Ga2In5P7 (Imm2) by DD-r2SCANH => theoretical E_gap 1.7 eV
orthorhombic Ag3Sr2 (No. 71) by optB86b-vdW => theoretical E_gap 0.0 eV
Al3InS6 (Cm), +1% biaxial strain in the (001) plane by HSE06 => theoretical E_gap 3.5 eV
orthorhombic Pd5Ta (No. 65), +1.6% (010) biaxial strain by HSE12s+SOC => theoretical E_gap 0.0 eV
tetragonal In3P2Sb (No. 119), at 3 GPa by BLYP (remark: doubtful: the gap is so narrow that the bands may be crossed or inverted) => theoretical E_gap 0.0 eV
trigonal GaCsAsH (No. 156) by HSE06 => theoretical E_gap 1.7 eV
hexagonal PtBaTe (No. 187) by HSE06 => theoretical E_gap 0.0 eV
orthorhombic Mg2BaSeS2 (No. 71) by GW (G₀W₀@r2SCAN) => theoretical E_gap 3.3 eV
hexagonal InPdTi (No. 194), keeping the TiPdAl lattice by LAK => theoretical E_gap 0.0 eV
monoclinic FeRbSe2 (No. 15) by PBEsol+SOC => theoretical E_gap 0.4 eV
orthorhombic CdBeSeTe (No. 25), +1.5% (100) biaxial strain by HSE06 => theoretical E_gap 1.6 eV
monoclinic Al2GaScN4 (No. 8), uniaxial strain ∥ [001]: -1% by HSE06 => theoretical E_gap 4.4 eV
hexagonal SnBaTe (No. 187) by PBEsol => theoretical E_gap 0.0 eV
orthorhombic AuCs2Cl (No. 63) by DD-r2SCANH => theoretical E_gap 1.9 eV
BaSe2Te (Cc) by HSE06 (remark: doubtful: it relaxed to a cell whose proportions differ from the given one's by over 8%) => theoretical E_gap 2.3 eV
rhombohedral NdCsS2 (No. 166) by HSE06 => theoretical E_gap 2.9 eV
tetragonal Ni2ScGe2 (No. 139), keeping the ScNi2Si2 lattice by LDA => theoretical E_gap 0.0 eV
monoclinic In2CsFrS4 (No. 5) by HSE06 => theoretical E_gap 3.4 eV
tetragonal AcCsF4 (No. 123), uniaxial strain ∥ [001]: +2% by HSE06 => theoretical E_gap 7.9 eV
rhombohedral Zn3Pb2S2Se3 (No. 160) by LDA => theoretical E_gap 0.6 eV
Ga3Al4P7 (I-4m2) by r2SCAN => theoretical E_gap 1.9 eV
TiPtNiZn (I-4m2), -1.5% uniaxial strain along [100] by HSE06 => theoretical E_gap 0.0 eV
rhombohedral SnRaF6 (No. 148), at 6 GPa by HSE06 => theoretical E_gap 7.8 eV
monoclinic Sc8S5O7 (No. 5) by HSE06 => theoretical E_gap 2.8 eV
tetragonal B2NP (No. 115), at 6 GPa by MS2 => theoretical E_gap 0.8 eV
β-KrF2 (No. 136) by mBJ => theoretical E_gap 4.7 eV
WMo3 (Immm) by r2SCAN+SOC => theoretical E_gap 0.0 eV
trigonal ordered Cd0.5Zn0.5Te (No. 156), keeping the PbZnTe2 lattice by HISS+SOC => theoretical E_gap 0.0 eV
orthorhombic CaSr2BaO4 (No. 65), -0.8% (001) biaxial strain by MS2 => theoretical E_gap 3.0 eV
monoclinic PbSbO2F (No. 11) by HSE06 => theoretical E_gap 3.9 eV
tetragonal MgAg5Ca (No. 119) by HSE12s => theoretical E_gap 0.0 eV
monoclinic ordered MoGe0.5Si1.5 (No. 5), keeping the Ti2GeSi3 lattice by r2SCAN+rVV10 => theoretical E_gap 0.0 eV